GaIrS (space group Pmn21, orthorhombic) was studied in HSE06 hybrid DFT, where its minimum optical phonon frequency ω_min at the Γ point (imaginary modes negative) equals 96.35 1/cm.